First-principles data

Within mBEEF, HfZrAu$_2$Al$_2$ (Amm2, #38) (remark: doubtful: the cell and its end members may not have kept one structure) is found to have an energy of mixing from ZrAuAl and HfAuAl in the P-6m2 structure of -27.08 meV/atom.